{"formula": "N dangling bond (backed by two Si) with added H near the interface of SiO2 on Si3N4 (model 2)", "case": "distance from interface 2 into the amorphous Si3N4: 1.2 Å", "xc": "hybrid DFT (HSE06)", "remark": "one site in one model; shallow levels aren't counted; a lower structure may be missing", "only stable charge state within the gap of amorphous Si3N4 [e]": 0.00}